First-principles data

crystal & symmetry & method & result \\
\hline
Ga$_2$AlSb$_3$ & P3m1 & PBEsol+D3(BJ) & atomic volume 27.9 A^3/atom \\
AlIn$_3$P$_4$ & P$\bar{4}$3m & DFT-PBEsol & average electron effective mass 0.11 m_0 \\